Calculated properties

## monoclinic hafnia (P2$_1$/c), substitutional Lu impurity at the Hf site complexed with a substitutional S impurity at the O site, charge 0, spin 1/2, on the O site with 3 Hf at a mean 2.08 Å, about C1 symmetry, nucleus: Hf with 6 O at 2.05 to 2.23 Å and 1 S at 2.44 Å, 2.44 Å from the atom with the most spin
PBEsol on HSE06 geometries results
remark: this charge is never the stable one; the isotropic part lacks core polarization
¹⁷⁷Hf isotropic hyperfine parameter a$_{iso}$: 8.72 MHz
¹⁷⁷Hf anisotropic hyperfine parameter b (A∥ = a + 2b): 3.00 MHz